Sn2SiGe3 (Imm2, #44), (001) biaxial strain, ε = -1% | PBEsol | unit-cell edge length a 4.130 Å | b 4.149 Å | lattice constant c 18.02 Å | crystal density 5.201 g/cm3 | average nearest-neighbor distance ⟨dNN⟩ 2.509 Å | shortest Ge–neighbor distance in the first coordination shell 2.449 Å
AuGaO2 (P6_3/mmc, #194) | PBE | unit-cell edge length a 3.053 Å | lattice constant c 12.44 Å | crystal density 9.882 g/cm3 | average nearest-neighbor distance ⟨dNN⟩ 2.047 Å